Simulation summary

DFT (r2SCAN) predicts that ZrSnO4 [C2/c] has an ε(0) of 21.5.
DFT-PBEsol predicts that MgB2GeN4 [I-42m] (+2.4% [100] uniaxial strain, lateral dimensions fixed) has an ε(0) of 12.1.
DFT-PBEsol gives InAl4SbP4 [Cm] (remark: doubtful) an ε(0) of 12.0.
DFT (r2SCAN) predicts that ScPS2 [Cm] has an ε(0) of 10.0.
DFT-PBEsol predicts that AgBS2 [I-42d] has an ε(0) of 9.9.
DFT-PBEsol predicts that MgGa2Te4 [I-4] has an ε(0) of 12.0.
DFT (r2SCAN) gives BAl3P3As [P3m1] (remark: doubtful) an ε(0) of 10.1.
DFT (r2SCAN) gives La4N2S3 [C2/c] (-1.5% uniaxial strain along [010]) an ε(0) of 21.2.
DFT-PBEsol gives Ba2CaWO6 [C2/m] (-1% uniaxial strain along [001]) an ε(0) of 28.0.
DFT (r2SCAN) predicts that BeMg4S5 [I-4m2] has an ε(0) of 7.0.
DFT (r2SCAN) predicts that NaInSnO4 [I-4] has an ε(0) of 6.2.
DFT-PBEsol gives ScGaAl2N4 [Pmm2] (-1% biaxial strain in the (001) plane) an ε(0) of 10.3.
DFT (r2SCAN) gives AgF2H [P63/mmc] an ε(0) of 10.8.
DFT (r2SCAN) gives SrZnC2O6 [R-3] ((10-10)-plane biaxial strain: +0.75%) an ε(0) of 11.3.
DFT-PBEsol gives KHBr2 [R-3m] an ε(0) of 6.7.
DFT-PBEsol gives ZrSiO4 (zirconium silicate) [I41/amd] ((110)-plane biaxial strain: +4.5%, cell clamped out of plane) an ε(0) of 18.4. As measured, unstrained ZrSiO4 (tetragonal, I41/amd) has a static permittivity of 12.
r2SCAN+D3(BJ)-ATM gives LiIrSe2 [P-3m1] (remark: doubtful) an ε(0) of 16.4.
DFT (r2SCAN) gives CuAgB2S2Se2 [C2] ((010)-plane biaxial strain: -1.6%) an ε(0) of 9.8.
DFT-PBEsol gives MgCd2BeS4 [Pm] an ε(0) of 8.7.
DFT (r2SCAN) gives Ca2CdTe3 [P-3m1] an ε(0) of 19.1.
DFT (r2SCAN) predicts that Cs3H2F [Immm] (+0.75% biaxial strain in the (001) plane) has an ε(0) of 9.4.
r2SCAN+D3(BJ) predicts that LiAlTe2O8 [C2/m] (using the LiAlSe2O8 cell parameters) has an ε(0) of 9.2.
DFT-PBEsol gives Ba2H3I [P-3m1] an ε(0) of 10.8.
DFT-PBEsol gives BaSr2Sb2 [P-3m1] (remark: doubtful) an ε(0) of 18.2.